Computed values

Within DFT (PBEsol), wurtzite AlN with Ti on 2.08% of the cation sites and C on 2.08% of the anion sites (zero external stress, random alloy modelled by one Al$_{47}$TiCN$_{47}$ SQS) (remark: not checked against measurements) is found to have a lattice constant a of 3.122 Å and a lattice constant c of 4.981 Å.
polar Pca2₁ orthorhombic HfO$_{2}$ ((101) film, equibiaxial strain +3% (tensile positive)) was studied in r2SCAN+rVV10 (remark: not checked against measurements), where its lattice constant a equals 5.254 Å, its lattice constant b equals 5.169 Å and its lattice constant c equals 5.056 Å.